We ran DFT-r2SCAN on Sc2ZrGaO [P4/mmm] and found that its abs. cross section per particle volume (small sphere in water, 400–700 nm) is 15 μm²/μm³ and its abs. cross section per particle volume (small sphere in water, 700–1350 nm) is 5.3 μm²/μm³.

We ran DFT-r2SCAN on CuPtSr₂ [Amm2, #38] and found that its abs. cross section per particle volume (small sphere in water, 400–700 nm) is 23 μm²/μm³ and its abs. cross section per particle volume (small sphere in water, 700–1350 nm) is 9.1 μm²/μm³.

When SrZrPd6 [P4/mmm] is calculated with DFT-r2SCAN, the abs. cross section per particle volume (small sphere in water, 400–700 nm) is 12 μm²/μm³ and the abs. cross section per particle volume (small sphere in water, 700–1350 nm) is 3.7 μm²/μm³.

We ran DFT-r2SCAN on Pd₂Mg₁₀La [Fmmm, #69] and found that its abs. cross section per particle volume (small sphere in water, 400–700 nm) is 20 μm²/μm³ and its abs. cross section per particle volume (small sphere in water, 700–1350 nm) is 3.8 μm²/μm³.

When Zn₄LaCa₃ [P4/mmm, #123] is calculated with DFT-r2SCAN, the abs. cross section per particle volume (small sphere in water, 400–700 nm) is 29 μm²/μm³ and the abs. cross section per particle volume (small sphere in water, 700–1350 nm) is 6.7 μm²/μm³.

When Sn₂PdIrSr [P4/nmm, #129] is calculated with DFT-r2SCAN, the abs. cross section per particle volume (small sphere in water, 400–700 nm) is 29 μm²/μm³ and the abs. cross section per particle volume (small sphere in water, 700–1350 nm) is 5.5 μm²/μm³.

We ran DFT-r2SCAN on GaTa₂Sb₃ [P4̄m2, #115] and found that its abs. cross section per particle volume (small sphere in water, 400–700 nm) is 6.6 μm²/μm³ and its abs. cross section per particle volume (small sphere in water, 700–1350 nm) is 3.2 μm²/μm³.

When GaIn₂Ni₂ [Immm, #71] is calculated with DFT-r2SCAN, the abs. cross section per particle volume (small sphere in water, 400–700 nm) is 14 μm²/μm³ and the abs. cross section per particle volume (small sphere in water, 700–1350 nm) is 6.2 μm²/μm³.